First-principles data

InSb2Se (P-1) was studied in sX-LDA, where its calculated lowest direct bandgap equals 0.941 eV.
A substitutional iron impurity at the calcium site (Fe_Ca) in scheelite-type MoCaO4 (I41/a, no. 88) (1 in 4) was studied in HSE06, where its unit cell dimension a equals 5.190 Å, its cell length c equals 11.22 Å, its average distance from the dopant site to its 8 nearest neighbors equals 2.372 Å and its lattice volume change on a per-atom basis equals -3.991 %.
A substitutional chlorine impurity at the sulfur site (Cl_S) (site 2 of 2) in TaHf2S4Se2 (P-3m1, no. 164) (1 in 16) was studied in r2SCAN+D3(BJ), where its DOS within ~0.4 eV of EF equals 0.321 states/eV per atom.
Within PET-OMAD-S (machine-learned potential), a neutral scandium-site vacancy (V_Sc) (site 1 of 3) in Sc5YS6 (C2/m, no. 12) (36-atom cell, from the pure elements) is found to have a formation energy of 1.68 eV.